Computed values

According to r²SCAN on HSE06 geometries, Mg on Ge's site in alpha-quartz GeO2 (P3121) (charge +2, spin 2, about C1 symmetry, nucleus: Ge with 4 O at 1.72 to 1.82 Å, 3.42 Å from the atom with the most spin) (remark: a lower, rearranged state exists; the ground state is unsure) has an e²qQ/h of ⁷³Ge of -37.3 MHz and a net unpaired spin inside the atomic Voronoi polyhedron of -0.013 electrons.